Simulation summary

La3FeO (Pm-3m) | GGA-PBEsol | atomic volume 24 Å³/atom
CsRb₂KH₄ (Cmmm, No. 65) | BEEF-vdW | atomic volume 29 Å³/atom
Mg₃Y₂Hf (P4/mmm, No. 123) | mBEEF | atomic volume 25 Å³/atom
RuN2 (Pnnm), at 6 GPa | GGA-PBEsol | atomic volume 9 Å³/atom
Y₄AsP₂Se (P2/m, No. 10) | HSE06 hybrid DFT | atomic volume 23 Å³/atom
AgGaSTe (I212121) | r2SCAN meta-GGA | atomic volume 26 Å³/atom
Nb₂CuAg₃ (P-6m2, No. 187) | GGA-PBEsol | atomic volume 16 Å³/atom
Ag2ZnTiTe4 (I-4) | HSE06 hybrid DFT | atomic volume 31 Å³/atom
WInO₄ (P2₁/c, No. 14), -3.6% uniaxial strain parallel to [100] | SevenNet-0 (machine-learned potential) | atomic volume 13 Å³/atom
CsVI6 (C2/m) | r2SCAN meta-GGA (remark: doubtful: it relaxed to a cell whose proportions differ from the given one's by over 8%) | atomic volume 44 Å³/atom
Li3AgGe2O6 (P21) | r2SCAN meta-GGA | atomic volume 12 Å³/atom
Fr₂TiCl₆ (Fm-3m, No. 225) | PET-MAD-S 1.6+D3(BJ) (machine-learned potential) | atomic volume 30 Å³/atom
Cd₄Hg₂S₃TeSe₂ (Cm, No. 8) | r2SCAN meta-GGA | atomic volume 28 Å³/atom
IrAl₅ (Pmmm, No. 47) | PET-OMAD-S (machine-learned potential) | atomic volume 15 Å³/atom
infinite-layer CaCuO₂, biaxial ε∥ = -1.6%, (110) plane | MS2 | atomic volume 11 Å³/atom
BaPtZn₃ (I4mm, No. 107) | PET-OMAD-S (machine-learned potential) | atomic volume 21 Å³/atom